DFT results

[DFT (r2SCAN)] La2Pt4Zn3Sn in P-4m2, no. 115: 3d orbital population per Zn atom (occupied states) = 10, E_F-referenced center of mass of the occupied Zn 3d partial DOS = -7.35 eV, 5s orbital population per Sn atom (occupied states) = 1.5, E_F-referenced center of mass of the occupied Sn 5s partial DOS = -7.88 eV, 5p orbital population per Sn atom (occupied states) = 3.0, E_F-referenced center of mass of the occupied Sn 5p partial DOS = -3.42 eV
[DFT (r2SCAN)] La2PtSn3 in Pmm2, no. 25: optical absorption per unit volume of a small spherical particle in water between 400 and 700 nm = 15 μm²/μm³, optical absorption per unit volume of a small spherical particle in water between 700 and 1350 nm = 5.3 μm²/μm³